First-principles data

(211)-oriented Hf2TaGe2 surface (P4/mbm); r2SCAN; surface energy: 2.00 J m-2
(210)-oriented cubic Laves phase GdNi2 surface; r2SCAN; surface energy: 1.61 J m-2
(311)-oriented Sc6Al2O surface (Fm-3m); r2SCAN; surface energy: 1.46 J m-2
(211)-oriented LiCuIn2Se4 surface (I-4); r2SCAN; surface energy: 0.57 J m-2